First-principles data

r²SCAN gives Nb4WSi3 (I4/mcm) a net magnetic moment μ of 0.00 Bohr magnetons per atom. r²SCAN predicts that CoGe (cobalt monogermanide) (Pnma) has a net magnetic moment μ of 0.00 Bohr magnetons per atom. r²SCAN+rVV10 gives Li2Sn(OH)6·2H2O (P21/c) a net magnetic moment μ of 0.00 Bohr magnetons per atom. HSE gives BaLaAlTiO6 (F-43m) a net magnetic moment μ of 0.00 Bohr magnetons per atom. r²SCAN+rVV10 predicts that Ca3Sc2S5 (R-3m) has a net magnetic moment μ of 0.00 Bohr magnetons per atom. r²SCAN predicts that Hf3MoAl2 (P-3m1) has a net magnetic moment μ of 0.00 Bohr magnetons per atom. rev-vdW-DF2 gives LaTbSbS (R3m) (remark: 4f moments left out) a net magnetic moment μ of 0.00 Bohr magnetons per atom. r²SCAN+rVV10 predicts that InSb2S4I (C2/m) has a net magnetic moment μ of 0.00 Bohr magnetons per atom. r²SCAN gives KAsP2O7 (C2/c) a net magnetic moment μ of 0.00 Bohr magnetons per atom. r²SCAN predicts that Y3Ir5Cu (P-3m1) has a net magnetic moment μ of 0.00 Bohr magnetons per atom. r²SCAN gives Nd3HgHf3SbO14 (P3121) (remark: 4f moments left out) a net magnetic moment μ of 0.00 Bohr magnetons per atom. vdW-DF3-opt2 gives NbSe5 (Cmcm) a net magnetic moment μ of 0.00 Bohr magnetons per atom. r²SCAN+rVV10 predicts that CsPbF3 (caesium lead fluoride) (P4mm) has a net magnetic moment μ of 0.00 Bohr magnetons per atom. r²SCAN predicts that TiFe2BeSi2 (C2/m) has a net magnetic moment μ of 0.00 Bohr magnetons per atom. r²SCAN predicts that Ba2CdNbO6 (I4/m) has a net magnetic moment μ of 0.10 Bohr magnetons per atom. r²SCAN predicts that Sr2AlRhO6 (P63/mmc) has a net magnetic moment μ of 0.20 Bohr magnetons per atom. r²SCAN gives Nb2V3Si (P63/mmc) a net magnetic moment μ of 0.00 Bohr magnetons per atom. r²SCAN+rVV10 gives Bi2GaI4 (P-421m) a net magnetic moment μ of 0.00 Bohr magnetons per atom. r²SCAN+rVV10 gives ordered Hg0.75Cd1.25AsBr (P2/m) a net magnetic moment μ of 0.00 Bohr magnetons per atom. r²SCAN gives CdIr2Se4 (P-3m1) a net magnetic moment μ of 0.00 Bohr magnetons per atom. optB86b-vdW predicts that TaSe3 (tantalum triselenide) (Pnma) has a net magnetic moment μ of 0.00 Bohr magnetons per atom. HSE06+D3 gives Bi2MgTe4 (R-3m) a net magnetic moment μ of 0.00 Bohr magnetons per atom. HSE06+D3 predicts that PtSn3Se2S6 (P-3m1) has a net magnetic moment μ of 0.00 Bohr magnetons per atom. r²SCAN predicts that RhSbSe (Pbca) has a net magnetic moment μ of 0.00 Bohr magnetons per atom. r²SCAN+rVV10 gives Ag3AuGa4Te8 (P2221) a net magnetic moment μ of 0.00 Bohr magnetons per atom. r²SCAN+rVV10 predicts that AlAs (aluminium arsenide) (Pbam) has a net magnetic moment μ of 0.00 Bohr magnetons per atom. GGA-PBEsol predicts that ScNbB2 (Amm2) has a net magnetic moment μ of 0.00 Bohr magnetons per atom. GGA-PBEsol predicts that NiGe3 (Im-3) has a net magnetic moment μ of 0.00 Bohr magnetons per atom. r²SCAN predicts that Ta2CdC (P63/mmc) has a net magnetic moment μ of 0.00 Bohr magnetons per atom. r²SCAN predicts that FeBe2Si3 (I4cm) has a net magnetic moment μ of 0.00 Bohr magnetons per atom. r²SCAN+rVV10 gives TmS (Fm-3m) (remark: 4f moments left out) a net magnetic moment μ of 0.00 Bohr magnetons per atom. r²SCAN+U predicts that CuO (copper monoxide) (P42/m) has a net magnetic moment μ of 0.00 Bohr magnetons per atom.